DFT results

trigonal ordered InP<sub>0.25</sub>Sb<sub>0.75</sub> (P3m1, no. 156) | DFT-HSE06 | elastic constant C<sub>33</sub>: 99.16 GPa | elastic constant C<sub>44</sub>: 20.68 GPa | isotropic Poisson ratio (VRH): 0.281 | Vickers hardness (empirical model): 3.711 GPa | polycrystalline longitudinal elastic wave velocity v<sub>l</sub>: 3.853 km s⁻¹ | isotropic aggregate V<sub>S</sub>: 2.125 km s⁻¹
Rb2Ga2Br5Cl (P1) | DFT-r2SCAN | theoretical density: 3.408 g/cm3 | avg. NN distance r<sub>NN</sub>: 2.571 Å | lattice parameter a: 7.378 Å | unit-cell edge length b: 7.393 Å | c: 8.403 Å | mean Cl NN distance: 2.247 Å